First-principles data

| Formula | Symmetry | Case | Theory | Result |
|---|---|---|---|---|
| cubic Co₄InSe₈ | F4̄3m, cubic | tin-for-indium substitution, 1 in every 4 substituted | r²SCAN+SOC | density of states within about 0.4 eV of the Fermi level 0.501 states/eV per atom |
| ZrTaSe2Te2 | P-3m1 | Nb substituting for Ta, 25% Nb | rVV10 | density of states within about 0.4 eV of the Fermi level 0.429 states/eV per atom |
| PdNi7 | R-3m | - | GGA-PBEsol | density of states within about 0.4 eV of the Fermi level 1.498 states/eV per atom; spin polarisation near the Fermi level -65.74 %; largest spin moment on one atom 0.706 μB |
| La3FeGa3Ge2 | P31m | neutral La interstitial, 27-atom cell | r²SCAN | density of states within about 0.4 eV of the Fermi level 0.485 states/eV per atom |